Computed values

Crystal & System & Method & Remark & Transition level ε(3+/2+) measured from the VBM [eV] & Transition level ε(3+/2+) measured down from the CBM [eV] & Transition level ε(2+/0) measured from the VBM [eV] & Transition level ε(2+/0) measured down from the CBM [eV] & Transition level ε(0/−) measured from the VBM [eV] & Transition level ε(0/−) measured down from the CBM [eV] \\
\hline
double perovskite Ca2MgWO6 & N on the O site, at (0.26, 0.72, 0.45) on a 4e lattice site & r2SCAN with HSE06 band edges & further charges may be stable & 1.10 & 3.75 & 1.89 & 2.96 & 1.97 & 2.88 \\